Computed values

Crystal	Symmetry	Functional	ΔH_f [eV atom⁻¹]
NbTaSi	Pnma	PBE	-0.58